{"formula": "interstitial H2 molecule in a-InGaO with In:Ga = 1:2", "case": "sites beside voids, averaged", "xc": "DD-PBE0", "remark": "a learned potential made the glass; not checked against measurements", "lowest single-step barrier for H2 → M–H + OH (q = 0) [eV]": 0.73, "E_mig of the lowest-barrier single jump of H2 at q = 0 [eV]": 1.02}
{"formula": "shorted MIM capacitor with a wurtzite AlN(0001) dielectric and Mo(110) electrodes", "case": "12-cation-layer monodomain film, abrupt interfaces, body-centered cubic molybdenum strained to match", "xc": "r2SCAN+rVV10", "remark": "not checked against measurements", "E_⊥ in the film (normal to the film plane, negative if opposing P) [MV/cm]": 2.4}
{"formula": "MoO(CH3)Cl2(a) → MoOCl2(a) + CH3(a) on the molybdenum (110) surface", "xc": "r2SCAN+rVV10//rev-vdW-DF2", "remark": "this method puts whole depositions too far uphill; a bond is so stretched that an adsorbate may be little more than its pieces", "reaction energy with each species adsorbed separately [eV]": -0.46}
{"formula": "silicon-doped tetragonal-phase ZrO2 (P42/nmc), doping level 6.25% of cation sites", "case": "polar-phase (111) in-plane lattice, ε_∥ = -3%, this phase in its lowest-energy epitaxial orientation, single quasirandom Zr30Si2O64 supercell", "xc": "r²SCAN", "remark": "the same calculation in r2SCAN+rVV10 missed its lab check; the tetragonal cell is distorted, and is tetragonal only on average", "energy relative to the antipolar Pbca film [meV per formula unit]": -96.8}
{"formula": "substitutional N at the O site in amorphous InGaZnO4 quenched at 270 K/ps", "case": "oxygen site, nearest neighbors in the defect-free cell: Ga 1.84 Å, Zn 2.05 Å, In 2.14 Å, Zn 2.18 Å", "xc": "HSE", "remark": "a learned potential made the glass; not checked against measurements, and a related check on crystals missed; a single hole may be bound too weakly; one site in one model", "effective Hubbard correlation energy U of the defect [eV]": 0.21}
{"formula": "reaction in which Br2 oxidizes the Si-Si bond of the silicon model cluster Si(SiH3)F2-SiH3 in water", "case": "single-step oxidation in 1 M etchant, 3 extra water molecules treated explicitly", "xc": "r2SCAN-D4/SMD//B3LYP-D4", "remark": "this method missed its lab check; the change with temperature is unreliable", "lg(k/s⁻¹) per bond from Eyring theory at 80 °C and c(etchant) = 1 mol/L": 1.8}
{"formula": "gas-phase reaction LaCp2(tBu) → LaCp2 + tBu", "xc": "r2SCAN-D4//PBE0-D3(BJ)", "remark": "not checked against measurements", "BDE at 298 K [kJ/mol]": 202.7}
{"formula": "CCH2CHCCCH2CHC + O → CCHCH2CCCHCHC + OH reaction with all species adsorbed on Ir(111)", "xc": "rev-vdW-DF2", "remark": "not checked against measurements", "reaction energy with each species adsorbed separately [eV]": 0.07}
{"formula": "reaction Ru(CH3C(CH2)CHC(CH2)CH2)(EtCp)* → Ru(EtCp)* + CH3C(CH2)CHC(CH2)CH2* on Ru(10-15)", "xc": "harmonic transition-state theory on RPBE//rev-vdW-DF2", "log10 of the forward rate coefficient in s⁻¹ at 200 °C": 11.3, "log10 of the forward rate coefficient in s⁻¹ at 300 °C": 11.6, "log10 of the forward rate coefficient in s⁻¹ at 400 °C": 11.8, "log10 of the reverse reaction rate per site in s⁻¹ at unit coverages and 300 °C": -0.1}
{"formula": "2L WSe2 (parallel, AbA/AbA)", "case": "anion sites in capitals, lowest plane first, at a biaxial strain of +2%", "xc": "r2SCAN+rVV10", "remark": "not checked against measurements", "ΔE relative to AbA BcB stacking [meV per unit cell]": 74.29, "interlayer distance between facing atomic planes [angstrom]": 3.882}
{"formula": "Si(110) covered with hydrogen except at the reacting site", "case": "band of the Si-H stretch of SiH bonded to three Si (2 modes per cell) at the reacting site before the step SiH2CH3* → SiH* + CH4(g) (at two bonded surface atoms (Si-SiH2CH3 and Si-H)), cell area 1.3 nm²", "xc": "r2SCAN+rVV10", "intensity-weighted centroid of the harmonic frequencies [1/cm]": 2153, "anharmonic vibrational frequency in the Morse approximation [1/cm]": 2073, "harmonic frequency with H replaced by D [1/cm]": 1548}
{"formula": "the gas-phase reaction GaH2Br → GaH2 + Br", "xc": "a collision-limit estimate on PBE0-D3(BJ)", "remark": "not checked against measurements", "common logarithm of an upper bound on the high-pressure-limit rate constant in s⁻¹ at 200 °C": -26.1, "common logarithm of an upper bound on the high-pressure-limit rate constant in s⁻¹ at 300 °C": -18.7, "common logarithm of an upper bound on the high-pressure-limit rate constant in s⁻¹ at 400 °C": -13.6}
{"formula": "TaSi2", "sg": "P6222", "xc": "RPBE + defect scattering theory", "remark": "not checked against measurements", "ρ_0 per at.% excess Si (dilute limit, Ta vacancies) [μΩ·cm]": 101}
{"formula": "the gas-phase dissociation BCl3(NHMe2)⁺ (in loosely held pieces) → BCl3⁺ + HNMe2", "xc": "ωB97M-V//ωB97X-D3(BJ)", "remark": "not checked against measurements", "dissociation energy at 0 K [eV]": 3.57}
{"formula": "amorphous Si44N62H26 (a model of SiN:H at 20 at.% H concentration)", "case": "reaction Si-N + HF → Si-F + H-N of one molecule with one Si-N bond, one typical site: 1.76 Å bond, attacked Si with 4 N neighbors, leaving N with 1 H and 2 Si neighbors, angles to the bond 103° and 121°", "xc": "r2SCAN+rVV10", "remark": "this method missed its lab check on reaction energies; the glass is a bond-switching model; the attacked bond doesn't fully break", "overall reaction energy from the free gas molecule and guest-free glass to the product (negative if downhill) [eV]": 0.06}
{"formula": "amorphous SiO2 with 4.1 OH per nm²", "case": "reaction O-H* + InCp → O-In* + CpH (InCp = (cyclopentadienyl)indium), 1.45 nm² cell, gas at 10 Pa", "xc": "transition-state theory on rev-vdW-DF2//r2SCAN+rVV10", "remark": "this method missed its lab check on sticking probabilities; one patch of a glass that a learned potential made; the adsorbed and transition states count from slightly different forms of the surface; the slab has a lower form", "Arrhenius activation energy for reaction from the adsorbed state (250 °C) [eV]": 0.69, "log10 of the rate constant from the adsorbed state in s⁻¹ at 250 °C": 6.3}